Simulation summary

orthorhombic CrPtPdCu in No. 22; DFT (PBEsol); volume: 13.4 Å^3/atom
HfIn2Al in I-4m2; hybrid DFT (HSE06); B0: 94 GPa
orthorhombic TiVW₂N₂ in No. 44; r2SCAN+SOC; enthalpy of formation: -0.69 eV per atom
tetragonal CaZnCu in No. 129; MACE-MPA-0 (machine-learned potential); B0: 39 GPa
monoclinic Ba₂Ca₂SiGeS₈ in No. 6; DFT (r2SCAN) (remark: doubtful: the cell and its end members may not have kept one structure); enthalpy of mixing ΔH_mix from the P21/m end members BaCaGeS₄ and BaCaSiS₄: 0.938 meV/atom
tetragonal PdIn₂ in No. 123; DFT (PBEsol); DOS within ~0.2 eV of EF: 0.379 states/eV per atom; average Fermi velocity: 9.780 10⁵ m/s; Hill-averaged shear modulus GH: 23.44 GPa; polycrystalline Young's modulus (Hill): 64.13 GPa; c11: 97.86 GPa; c12: 55.19 GPa
rhombohedral BaCa₂Ta₂O₈ in No. 160; WC; enthalpy of formation: -3.05 eV per atom
rhombohedral Rb₃AlGa₂Bi₃H₃ in No. 146; DFT-LDA; volume: 25.7 Å^3/atom
tetragonal AcCuOTe in No. 129; DFT (r2SCAN); unit cell dimension a: 4.291 Å; lattice parameter c: 9.487 Å; crystal density: 8.255 g/cm3; average nearest-neighbor distance: 2.571 Å
rhombohedral AgGeP in No. 160; DFT-LDA; DOS within ~0.2 eV of EF: 0.327 states/eV per atom; average Fermi velocity: 7.572 10⁵ m/s
orthorhombic PtGe₂ in No. 58, +2% biaxial strain in the (001) plane; HISS (remark: doubtful); strain energy per atom: 14.39 meV/atom
orthorhombic MnPtNi₄ in No. 65; DFT (r2SCAN); lowest zone-center optical phonon frequency (negative if imaginary): 135.2 cm⁻¹